DFT results

Mo₅Ir₄Rh (#123), (110) facet, 3.9 Å film / PET-OMAD-S (machine-learned potential) / specific surface energy: 3.03 J/m2
WRh₄Pt₄ (#139), (001) facet, 5.8 Å film / LDA (remark: doubtful: it includes the strain energy of another functional's geometry) / specific surface energy: 3.17 J/m2